First-principles data

| Formula | Symmetry | System | Method | Remark | Result |
|---|---|---|---|---|---|
| amorphous In-Ga-O with In:Ga = 1:5 | - | Ga atom (bonded to 5 O; 3.71 Å from the defect) at interstitial H (charge -1; as a hydroxyl; nearest metals Ga at 2.3 Å, Ga at 2.8 Å, Ga at 2.8 Å, Ga at 2.8 Å and Ga at 3.2 Å) | HSE06 on r²SCAN geometries | such values missed their lab check; a learned potential made the glass; the structure isn't a minimum in HSE06; metals trap two of the electrons, and in HSE06 such forms are almost never as stable as charge +1; the sign means little, as η is near 1 | C_Q (e²qQ/h) of ⁷¹Ga 10.8 MHz |
| bare GaN(10-10) | - | ordered monolayer of the thiol C12H23F3S (R-SH → RS* + H*, R = 12,12,12-trifluorododecyl, H* on a surface anion), 3.04 molecules per nm², 1 per cell | r²SCAN+rVV10 on rev-vdW-DF2 geometries | this kind of calculation missed its lab check; such changes were mostly too negative | coating-induced vacuum level shift without band bending 0.72 eV |
| germanium | - | As–vacancy defect pair (As_Ge–V_Ge), at the measured lattice, charge 0, spin 1/2, about Cs symmetry, nucleus: Ge with 3 Ge at 2.47 to 2.48 Å, with the most spin | DD-PBE0 on HSE06 geometries | probably depends on the cell's size; sensitive to the k-mesh | Voronoi atomic spin population ρ 0.236 electrons |
| α-Al2O3 | R-3c | Si on Al's site next to Y on Al's site, charge 0, spin 1/2, about C3 symmetry, nucleus: Al with 6 O at 1.79 to 2.00 Å, 3.76 Å from the atom with the most spin, mean of 3 alike | PBEsol on HSE06 geometries | this charge is never the stable one | ²⁷Al C_Q -5.22 MHz; Voronoi atomic spin population ρ 0.004 electrons |
| ferroelectric orthorhombic zirconium dioxide | - | substitutional Nb on the Zr site (Nb_Zr) | r²SCAN | - | shortest Nb–O bond length, q = -4 2.11 angstrom; Nb off-site displacement, q = -4 0.60 angstrom; shortest Nb–O bond length, q = -5 2.10 angstrom; Nb off-site displacement, q = -5 0.64 angstrom |
| a Ga vacancy near the interface of Al2O3 on GaN(0001) | - | 0.8 Å into the GaN from interface 1, the Ga face, (0001), of GaN against Al2O3 | HSE06 | one site in one model; a metastable level; a broken-symmetry spin state; this method missed its lab check | defect transition level (0/-1) above E_V of GaN 1.13 eV |
| bare Cu(111) | - | band of the bend of CH bonded to two C and Cu (mixed with the C-C stretch of CH bonded to two C and Cu; C-C stretch of CH bonded to two C; the highest in wavenumber of 8 such; 2 modes per cell) at the reacting site after the step RuCp2 → Ru(C5H5)* + C5H5*, 0.9 nm² cell | PBEsol | such values missed their lab check in r2SCAN+rVV10; the product may have lower forms | intensity-weighted mean harmonic frequency 1368 cm⁻¹ |
| an O vacancy with added 2 H near the interface of amorphous La2O3 on amorphous HfO2 | - | 0.5 Å into the amorphous HfO2 from interface 1 | HSE06 | one site in one model; a lower structure may be missing; includes a wider rearrangement of the stack; not checked against measurements | E_bind(2 H) referenced to free atoms, positive for binding, q = +2 for both initial and final states 5.54 eV; energy released on binding 2 free H atoms, for E_F at mid-gap of amorphous La2O3 5.54 eV |